Calculated properties

Within HISS + transition-state theory with a kT/h prefactor, an O dangling bond (backed by one Al) near the interface of amorphous Al2O3 on monolayer MoS2 (0.9 Å into the amorphous Al2O3 from interface 2, total charge 0, reaction: O-H → bare O + H on a nearby anion) (remark: one path at one site in one model; a route with other bond changes is lower; not checked against measurements) is found to have a decadic logarithm of the forward rate constant in 1/s, corrected for zero-point energy, at 125 °C of -34.1 and a decadic logarithm of the forward rate constant in 1/s, corrected for zero-point energy, at 400 °C of -14.7.
An unsupported nanowire of diameter 0.47 nm with its axis along [100], made of Ru2Al3 (#139) (longitudinal transport at 300 K, one 4-atom Al2Ru2 unit per period) was studied in DFT (r2SCAN) (remark: not checked against measurements; magnetic here, unlike the bulk, perhaps spuriously; functionals differ widely on its moments; another spin state competes), where its conductance in the ballistic limit equals 2.92 G₀, its specific ballistic conductance G_b/A equals 1.29 ×10¹⁵ S/m², its Sharvin conductance per unit area relative to the bulk value equals 2.64, its (σ/τ)/(σ/τ)_bulk at equal constant τ equals 2.91 and its percentage of ballistic conductance carried by majority-spin electrons equals 36 %.
S on Te's site in Bi3SbTe6 (R-3m) (an ordered alloy, on the 6c site with 3 Bi neighbours at a mean 3.07 Å) was studied in DD-RSH-CAM, where its closest sulfur–bismuth distance, charge state 0 equals 2.74 angstrom and its S dopant offset from the lattice site at q = 0 equals 0.51 angstrom.
A defect pair of an O vacancy defect and a C-on-Al substitution in alpha-Al2O3 (spin state with total moment 2 μB for defect charge -1 and 1 μB for defect charge -2) was studied in DD-r2SCAN (remark: the same atoms are lower as another defect; it has rearranged away from the named sites; such values missed their lab check), where its FWHM at 0 K of the luminescence from electron capture by a centre of charge -1 equals 0.92 eV and its photoluminescence linewidth at 0 K for recombination of a valence-band hole with the defect in charge state -2 equals 0.89 eV.
Within LAK on r2SCAN geometries, an O vacancy holding one H (charge 0; as H on metal; the missing O was bonded to 1 In and 2 Ga; nearest metals Ga at 1.8 Å, In at 2.1 Å, Ga at 2.8 Å, In at 3.5 Å and Ga at 3.7 Å) in amorphous In-Ga oxide (In:Ga = 1:1) (remark: not checked against measurements; a learned potential made the glass; it may ionize in a larger cell; this form is never the stable one in HSE06) is found to have a square root of the second central moment of the full EPR spectrum due to In, Ga and H hyperfine interactions of 151.9 mT, an overall ESR hyperfine broadening from In, Ga and H nuclei (standard deviation σ, single dominant nucleus excluded) of 15.1 mT and a PR_spin (fraction of cell, ≈180 atoms) of 0.022.
An In atom (bonded to 5 O; 3.14 Å from the defect) at interstitial H (charge +1; as a hydroxyl; nearest metals In at 2.6 Å, In at 2.7 Å, In at 3.0 Å, In at 3.1 Å and In at 3.1 Å) in non-crystalline In-Zn oxide of metal composition In:Zn = 2:1 was studied in LAK on r2SCAN geometries (remark: such values missed their lab check, which had only other elements; a learned potential made the glass; includes a lasting rearrangement of the glass), where its C_Q(¹¹⁵In) equals 379 MHz.
Within r2SCAN+rVV10, a Si atom (in SiH3; bonded to 3 H, and to Si of the surface) of the adsorbed product of the step Si-H* + SiH3(NiPr2) → Si-SiH3* + HNiPr2 on H–Si(110) (one Si–H bond per top-layer atom) (adsorbed at a surface density of 0.80 × 10¹⁴ per cm²) (remark: the product may have lower forms) is found to have a shortest Si–H bond length of 1.48 angstrom, a longest Si–H bond length of 1.49 angstrom, an adsorbate–surface Si–Si bond length of 2.35 angstrom and a vertical position with respect to the top non-H surface atom prior to adsorption of 2.2 angstrom.
Within PBEsol ΔSCF on r2SCAN+rVV10 geometries, a Cl atom (bonded to Si; accepting an H bond from O; one of 2 alike) of intact adsorbed Si2Cl6 on OH-terminated amorphous HfO2 (6.7 OH nm⁻²) (adsorbed at a surface density of 0.84 × 10¹⁴ per cm²) (remark: not checked against measurements; one small patch, and a learned potential made the glass; at best metastable, as a reacted form is lower) is found to have a chemical shift ΔE_b of the chlorine 2p3/2 binding energy relative to chlorine bonded to silicon in Si2Cl6 vapour of -3.73 eV.
Within DFT (r2SCAN), interstitial O near the interface of amorphous HfO2 on amorphous In2O3 (1.7 Å into the amorphous HfO2 from interface 2, bonded to 2 In + 1 O at charge +2, bonded to 2 Hf + 1 In at charge -2) (remark: one site in one model; shallow levels aren't counted; includes a wider rearrangement of the stack; the defect moves or rebonds away from this site; its depth differs with its charge) is found to have a stable charge state at the VBM of amorphous In2O3 of 2 e and a thermodynamically stable charge state for E_F at the a-In2O3 CBM of -2 e.
the Zr(NH2)2Cl2···NH3 precursor complex on the gas-phase protolysis pathway to Zr(NH2)3Cl + HCl (singlet state) was studied in ωB97X-D3(BJ), where its r_H–Cl (bond formed during the reaction) equals 3.14 angstrom and its hydrogen-chlorine bond order from Mayer analysis for the bond that the reaction forms equals 0.00.
Within PBEsol ΔSCF on r2SCAN+rVV10 geometries, a surface Ru atom (bonded to 6 Al and 4 Ru, and to 2 C of the adsorbate; 0.2 Å above the adsorbate-free surface's top heavy atom) beside intact adsorbed CoCp2 on clean RuAl(110) surface (adsorbed at a surface density of 1.00 × 10¹⁴ per cm²) (remark: its lab check passed, but had no case like this; partly dissociated, with a bond stretched by over 18%; may be in another magnetic state; its calibration, in a metal, may not carry over; at best metastable, as a reacted form is lower) is found to have a Ru 3d5/2 binding energy (referenced to the Fermi level, calibrated to one measured line) of 279.01 eV.
An In atom (bonded to 6 O; 2.63 Å from the defect) at interstitial H (charge -1; as a hydroxyl; nearest metals Zn at 2.2 Å, In at 2.4 Å, In at 2.6 Å, Zn at 2.7 Å and Zn at 2.8 Å) in amorphous In-Ga-Zn oxide (In:Ga:Zn = 2:1:3) was studied in HSE06 on r2SCAN geometries (remark: such values missed their lab check, which had only other elements; a learned potential made the glass; it may ionize in a larger cell; metals trap two of the electrons, and in HSE06 such forms are almost never as stable as charge +1), where its C_Q(¹¹⁵In) equals -228 MHz.
The band of the O-H stretch of OH bonded to Ga (the lower in wavenumber of 2 such; one mode per cell) at the reacting site after the step O-H* + SiMe3(NMe2) → O-SiMe3* + HNMe2 on GaAs(110) fully covered with Ga–OH and As–H groups (one adsorbate per top-layer Ga or As) (cell area 1.4 nm²) was studied in rev-vdW-DF2 (remark: not checked against measurements; the product may have lower forms), where its integrated IR absorption intensity per cell, polarised along the surface normal equals 4.6 km/mol.
Within PBEsol on HSE06 geometries, Ga on In's site next to Mo on In's site in bixbyite In2O3 (Ia-3) (charge +2, spin 1/2, on the In site with 6 O at a mean 2.19 Å and the In site with 6 O at a mean 2.19 Å, about C1 symmetry, nucleus: Ga with 5 O at 1.89 to 2.10 Å, part of the defect, 3.51 Å from the atom with the most spin) is found to have an e²qQ/h for ⁶⁹Ga of 6.99 MHz and a net spin within the atom's Voronoi cell of 0.003 electrons.
wurtzite ZnO doped with Y (4.17% of cation sites), charge-compensated by cation vacancies (2.08% of cation sites) (zero external stress, random alloy modelled by one Zn45Y2O48 SQS, no domain walls) was studied in DFT (PBEsol) (remark: not checked against measurements), where its piezoelectric stress coefficient e33 equals 1.35 C/m², its piezoelectric stress coefficient e31 equals -0.51 C/m², its piezoelectric stress coefficient e15 equals -0.44 C/m² and its e31,eff of a substrate-clamped thin film equals -1.18 C/m².
BH2 adsorbate on Ir(211) predosed with 1.6 hfac per square nanometre (1.82 nm² cell, hfac: hexafluoroacetylacetonate) was studied in RPBE//rev-vdW-DF2 (remark: the same calculation in rev-vdW-DF2 missed its lab check on clean surfaces; an adsorbed state may be short-lived), where its formation energy (reference species: BH3(g), H2(g)) equals -1.65 eV.
The ligand transfer F* + SiFCl3 → Cl* + SiF2Cl2, which hands Cl to a top La atom (originally bonded to 9 F) on (0001) LaF3 surface (1.33 nm² surface cell) was studied in transition-state theory on ωB97M-V//r2SCAN+rVV10 (remark: r2SCAN+rVV10 missed its lab check on barriers; a lower path may exist; other bonds change too), where its log10(rate/s⁻¹) per free site, from the gas at 1 Torr and 150 °C equals 4.0, its log10(rate/s⁻¹) per free site, from the gas at 1 Torr and 250 °C equals 3.3, its log10(rate/s⁻¹) per free site, from the gas at 1 Torr and 350 °C equals 2.9, its log10 k_ads→TS (s⁻¹) at 150 °C, adsorbed state as reactant equals 7.5, its log10 k_ads→TS (s⁻¹) at 250 °C, adsorbed state as reactant equals 8.5 and its log10 k_ads→TS (s⁻¹) at 350 °C, adsorbed state as reactant equals 9.1.
Within r2SCAN ΔSCF on r2SCAN+rVV10 geometries, a Hf atom (bonded to 4 Cl, and to 2 N of the surface) of intact adsorbed HfCl4 on clean GaN(10-10) surface (adsorbed at a surface density of 1.01 × 10¹⁴ per cm²) (remark: not checked against measurements; less sure, as electrons probably drifted into a level that the hole pulls down; less sure for a transition metal in a compound) is found to have a ΔBE(Hf 4f7/2) vs. gas-phase HfCl4 (reference Hf bonded to 4 Cl) of -1.99 eV and a final-state relaxation contribution to the Hf 4f7/2 chemical shift from hafnium bonded to 4 chlorine atoms in the free HfCl4 molecule of -1.88 eV.
decomposition of adsorbed Hf(NH)F4 to adsorbed HfF4 and adsorbed NH on Hf/N-terminated HfN(100) was studied in r2SCAN+rVV10//rev-vdW-DF2 (remark: the same calculation in rev-vdW-DF2 missed its lab check), where its transition-state energy relative to the adsorbed reactant equals 2.50 eV.
Within HSE06 on r2SCAN geometries, a Zn atom (bonded to 4 O; 3.82 Å from the defect) at an O vacancy (charge +2; the missing O was bonded to 2 In and 2 Zn; nearest metals In at 2.4 Å, In at 2.5 Å, Zn at 2.6 Å, Zn at 2.6 Å and Zn at 3.4 Å) in non-crystalline In-Zn oxide of metal composition In:Zn = 1:5 (remark: such values missed their lab check; a learned potential made the glass) is found to have a nuclear quadrupole coupling constant C_Q of ⁶⁷Zn of 12.2 MHz.
A surface O atom (bonded to Si, and to Mn of the adsorbate; 0.2 Å below the adsorbate-free surface's top heavy atom) beside the adsorbed product of the step O-H* + Mn(MeCp)(CO)3 → O-Mn(CO)3* + MeCpH on α-cristobalite SiO2(101) with 4.9 single silanols per nm² (coverage 0.61 per nm²) was studied in r2SCAN on r2SCAN+rVV10 geometries (remark: the product may have lower forms), where its ground-state partial charge on O from Bader analysis equals -1.42 e and its atoms-in-molecules (AIM) charge on O with the core vacancy present and its charge counted equals -0.83 e.
Within RPBE//rev-vdW-DF2, the reaction CH3CH(CH3)OH* → CH3CH(CH3)O* + H* on Ru(0001) precovered with 5.9 CH3 per nm² (1.02 nm² cell) (remark: the reactant is unbound in this method, so this means little) is found to have a transition-state energy relative to the adsorbed reactant of 0.70 eV.
Within hybrid DFT (HSE06), a F-on-O substitution in ordered Hf0.5Zr0.5O2 (#7) (on the O sublattice with 1 Hf and 2 Zr neighbours, average bond length 2.11 Å, total magnetization 0 μB for q = +1 and 1 μB for q = 0, in a metastable structure at q = +1) (remark: from an extrapolated curve; such barriers missed their lab check, and real ones can be far lower) is found to have a classical electron capture barrier at charge +1 from the configuration coordinate diagram of 0.06 eV and an E_b (Marcus), electron capture, q = +1 of 0.08 eV.
zinc at the coincidence-lattice interface between Ru(0001) and the Ta-terminated (0001) face of WC-type TaN (areal solute density 1/1.01 nm⁻², commensurate 16:13 surface cells, θ = 13.9°, ε(TaN) = 2.2%, 2.2%) was studied in DFT (r2SCAN) (remark: this method missed its lab check; an idealized interface, with no sites tried inside the TaN; the host has moments that may be an artifact; the conductor would break within itself first), where its change in ideal work of separation per segregant atom, Rice-Wang thermodynamic model, segregant on the Ru fracture surface (negative if embrittling) equals -0.71 eV and its ΔW_sep (solute on the Ru fracture surface) equals -0.11 J/m².
Within r2SCAN+rVV10 on rescaled r2SCAN geometries, P at a vacancy trap site in Pt (#225) (vacancies in thermal equilibrium, PH3 and H2 partial pressures of 1 bar each, neglecting compound formation) (remark: not checked against measurements; run without spin, though r2SCAN would give the crystal moments; beyond the dilute limit, so only a formal value) is found to have a log₁₀ solubility of P (P/host atomic ratio) at 100 °C of 4.5, a log₁₀ solubility of P (P/host atomic ratio) at 400 °C of 3.5 and a log₁₀ solubility of P (P/host atomic ratio) at 800 °C of 3.1.
gaseous Si(OH)4 (name: tetrahydroxysilane) was studied in binary-encounter-Bethe (BEB) theory on G0W0 levels//ωB97X-D3(BJ) (remark: not checked against measurements), where its k_ion (Maxwellian electrons, k_BT = 2 eV) equals 8.3e-17 m³/s, its k_ion (Maxwellian electrons, k_BT = 3 eV) equals 1e-15 m³/s, its k_ion (Maxwellian electrons, k_BT = 5 eV) equals 8.7e-15 m³/s and its k_ion (Maxwellian electrons, k_BT = 10 eV) equals 5.6e-14 m³/s.
A Si atom (in H8NSi3; bonded to 2 H and N, and to O of the surface; Si-N 1.76 Å, Si-surface O 1.69 Å) of reacted trisilylamine (split into H8NSi3 (on O and Zn) and H (on Zn)) on hydroxylated wurtzite ZnO(0001) with a bridging OH density of 5.6 × 10¹⁴ cm⁻² (adsorbed at a surface density of 0.92 × 10¹⁴ per cm²) was studied in r2SCAN on r2SCAN+rVV10 geometries (remark: the slab has an unscreened polarization field; other products may be lower), where its ground-state partial charge on Si from Bader analysis equals 2.87 e, its atoms-in-molecules (AIM) charge on Si with the core vacancy present and its charge counted equals 2.35 e and its increase in the adsorbate's Bader electron population with the core hole (an overestimate of the charge transfer) equals 0.35.
the Si–N bond-breaking reaction between H2F3⁻ and a cluster mimicking silicon nitride (Si(OH)F2-NHSiH3) under aqueous conditions (associative pathway, 3 additional explicit waters, etchant concentration 1 mol/L) was studied in r2SCAN-D4/SMD//B3LYP-D4 (remark: this method missed its lab check; the change with temperature is unreliable; ωB97M-V's Si-N barriers are far below those from measured etch rates), where its log10 k (Eyring, per bond, k in s⁻¹, 80 °C, 1 M etchant) equals 8.6.
Within transition-state theory on r2SCAN+rVV10, a F monomer on bare MgO(100) (remark: this method missed its lab check on barriers; only a scale, as the barrier is under 3 kT) is found to have an adatom hop rate per path along the easy diffusion direction at 25 °C of 1.8e+12 s⁻¹, an adatom hop rate per path along the easy diffusion direction at 100 °C of 2.1e+12 s⁻¹, an adatom hop rate per path along the easy diffusion direction at 250 °C of 2.5e+12 s⁻¹ and an adatom hop rate per path along the easy diffusion direction at 400 °C of 2.7e+12 s⁻¹.
A Zn atom (neighbours O at 1.94, 2.00 and 2.09 Å; H at 1.53 Å; nearest metal Ga at 3.02 Å; 1.53 Å from the defect) at an O vacancy holding two H (charge 0; as two H on metals; the missing O was bonded to 1 In, 1 Ga and 1 Zn; nearest metals Ga at 1.8 Å, Zn at 1.9 Å, In at 2.2 Å, Ga at 3.2 Å and Ga at 3.5 Å) in amorphous indium gallium zinc oxide with an atomic ratio of In:Ga:Zn = 3:2:1 was studied in LAK ΔSCF on r2SCAN geometries (remark: not checked against measurements; a learned potential made the glass), where its ΔE_B(Zn 2p) with respect to the pristine-film Zn average equals 0.14 eV.
N on O's site near the interface of amorphous HfO2 on amorphous InGaZn4O7 (1.7 Å into the amorphous HfO2 from interface 2, at a site bonded to 3 Hf) was studied in TASK (remark: one site in one model; includes a wider rearrangement of the stack; not converged with the cell's size; the same calculation in HSE06 missed its lab check), where its (+5/-1) charge transition level above the a-InGaZn4O7 VBM equals 1.39 eV.
Within PBEsol on HSE06 geometries, a defect pair of an O vacancy defect and an Y-on-La substitution in hexagonal La2O3 (#164) (charge -1, spin 1/2, on the O site with 6 La at a mean 2.73 Å, about C1 symmetry, nucleus: La with 7 O at 2.35 to 2.83 Å, 3.84 Å from the atom with the most spin) (remark: this charge is never the stable one; the defect's images may have set the spin's place; the isotropic part lacks core polarization) is found to have a ¹³⁹La Fermi contact hyperfine coupling of -2.25 MHz and a lanthanum-139 axial hyperfine parameter b (with A∥ = a + 2b) of 4.02 MHz.